Computed values

According to r2SCAN+rVV10, C₆H₆F₄N₂O₃ (P2₁) has a calculated least direct gap of 3.44 eV.